Simulation summary

InGaZnO4 in a low-density amorphous state at 5.53 g/cm³, O atom (bonded to 2 In, 1 Ga and 1 Zn; to 1 In, 1 Ga and 1 Zn without the defect; 3.76 Å from the defect) at interstitial H (charge +1; as a hydroxyl; nearest metals Ga at 2.5 Å, In at 2.7 Å, In at 2.7 Å, In at 2.8 Å and Zn at 3.1 Å) / DFT-r2SCAN (remark: not checked against measurements; a learned potential made the glass; without the cell's charged background, about 0.2 eV higher per unit of positive charge; with the core hole its sign may differ) / O 1s binding energy shift in the initial-state approximation, relative to the O mean in the pristine film 0.03 eV / initial-state O 1s core-level binding energy shift relative to the same atom in the defect-free structure -0.05 eV
H2O on non-crystalline Si3N4 with surface densities of 4.3 F and 4.3 NH per nm², adsorbed without dissociation, 0.86/nm² / r2SCAN+rVV10 (remark: one small patch, and a learned potential made the glass; the surface is metastable, as it has a lower form; at best metastable, as a reacted form is lower in r2SCAN+rVV10) / deformation energy of the surface 0.07 eV / molecular deformation energy on adsorption 0.00 eV / interaction energy between the distorted adsorbate and distorted surface -0.69 eV / E_ads,nl (nonlocal dispersion part of the adsorption energy) -0.11 eV / adsorption ΔZPE 0.09 eV / maximum harmonic frequency of the adsorbate 3826 cm-1
gaseous tetrakis(ethylmethylamido)zirconium (Zr(NEtMe)4), Zr atom (bonded to 4 N), single molecule in vacuum / RPBE ΔSCF on r2SCAN+rVV10 geometries (remark: its lab check passed, but lacked some of these elements; less sure for a transition metal in a compound) / ΔBE(Zr 3d5/2) vs. gas-phase ZrCl4 (reference Zr bonded to 4 Cl) -4.04 eV
gas-phase reaction Mo(C6H6)(CO)3 → Mo(CO)3 + C6H6 / a collision-limit estimate on CCSD(T)//PBE0-D3(BJ) with Lindemann falloff (remark: not checked against measurements) / log₁₀ k_ub (s⁻¹), upper bound at T = 300 °C and p(N2) = 100 Pa -6.6